When Au3InBi [Pm] is calculated with r2SCAN+rVV10, the net spin moment is 0.00 μB per atom.
We ran r2SCAN+D4 on thorium nitride fluoride [#129] and found that its net spin moment is 0.00 μB per atom.